Computed values

Formula  Symmetry  Case  Functional  Remark  Result  lab value
Au3Al  Pm-3m  -  r²SCAN  -  formation energy -0.2 eV per atom  -
monoclinic In$_{31}$NiS$_{32}$Te$_{16}$  Cm  -  HSE06  -  calculated band gap 0.8 eV  -
triclinic Hg$_8$Cd$_3$CrTe$_{12}$ (mercury cadmium chromium telluride)  P1  -  r2SCAN+rVV10  -  formation energy -0.2 eV per atom  -
cubic CuSeTe  P2$_1$3  (210) face  RPBE  -  work function 4.8 eV  -
monoclinic CrCuP$_2$S$_6$  C2/c  -  r2SCAN+rVV10  -  formation energy -0.5 eV per atom  -
TiNi3Al2  P-3m1  -  r2SCAN+rVV10  -  formation energy -0.6 eV per atom  -
tetragonal Br$_2$Rb$_4$Se  I4$_1$/amd  Ba at the Rb position  a hydrogen-like model (on r2SCAN+rVV10's band mass)  a hydrogen-like estimate  defect's deepest level by HSE06, from the nearer band edge 0.17 eV; dopant donor level below the conduction-band bottom, by HSE06 0.17 eV  -
SmBi2O4Br  P4/mmm  -  r2SCAN+D4  -  density 8.38 g/cm³; energy above competing phases -95 meV/atom  -
orthorhombic intermetallic NbPd$_6$Ag  Cmmm  (001) face  r²SCAN  -  work function 4.6 eV  -
cubic intermetallic HfTaTc$_2$  Fm$\bar{3}$m  -  r²SCAN  -  volume 16 Å³ per atom  -
orthorhombic ScFeSi (scandium iron silicide)  Pnma  -  r2SCAN+rVV10  -  formation energy -0.6 eV per atom  -
tetragonal Hf$_3$Si$_2$ (hafnium silicide)  P4/mbm  (211) face  GGA-PBEsol  -  work function 3.9 eV  -
fcc Cd  -  (100) face  r2SCAN+rVV10  -  surface energy 0.9 J/m²  Cd (phase not stated): mean surface energy = 0.67 J/m² (573 K)
Li2ZnSnS4  Pc  neutral S vacancy, S-rich  r²SCAN  -  formation energy 2.0 eV  -
tetragonal intermetallic ZrCo$_4$Ga$_3$  P4/mmm  -  r²SCAN  -  net magnetic moment 0.0 μB per atom  -
orthorhombic intermetallic Dy$_2$ThGa$_4$  Immm  -  r²SCAN  4f moments left out; the magnetic order is undecided  largest atomic moment 0.05 μB; magnetisation 0.02 T; size of the spin polarisation at Fermi level 7 %  -
rhombohedral P$_2$Se$_6$Zr  R3  -  the study of doping limits (r2SCAN+rVV10, against HSE06's band edges)  -  n-type doping limit below the conduction-band bottom 0.61 eV; p-type doping limit above the valence-band top 0.09 eV; higher doping limit 0.61 eV  -
orthorhombic InMg$_2$N$_4$Sb  Pmn2$_1$  -  r2SCAN+rVV10  -  time between a hot electron's emissions of polar phonons 13.3 fs; cooling rate of a hot electron by polar phonons 5.932 eV/ps; mass of a hot electron 0.193 mₑ; difference 1/ε∞ − 1/ε0 behind the cooling 0.0775  -
VO2  C2  -  HSE06  the magnetic order is undecided  net magnetic moment 0.3 μB per atom  -
β-GeTe  -  -  QSGW  -  least direct gap by QSGW 0.34 eV  -
tetragonal LaMnSb$_2$ (lanthanum manganese antimonide)  P4/nmm  -  r2SCAN+rVV10  -  bulk modulus 66 GPa  -
trigonal intermetallic Mn$_2$Os$_7$  P$\bar{3}$m1  -  r²SCAN  -  net magnetic moment 0.3 μB per atom  -
tetragonal Cd$_2$GeP$_4$Sn  I$\bar{4}$  -  r2SCANh  -  calculated least direct gap 1.53 eV; calculated band gap with spin-orbit coupling 1.53 eV; density 4.71 g/cm³; energy above competing phases 4 meV/atom  -
orthorhombic AsGeSe  Pnna  -  r2SCAN+rVV10  -  formation energy -0.2 eV per atom  -